We ran rev-vdW-DF2 on the band of the O-H stretch of hydrogen-bonded OH bonded to two Al (the higher in wavenumber of 2 such; one mode per cell) at the reacting site before the step O-H* + O-Hf(OH)3* → (O)2Hf(OH)2* + H2O (earlier: HfCl4 binds at O-H and loses Cl as HCl, then H2O replaces the grafted group's Cl with OH, releasing HCl (three times)) on hydroxylated α-Al2O3(0001), with 15.3 bridging OH per nm² (1.4 nm² cell) and found that its mean length of the stretching bonds is 0.979 Å.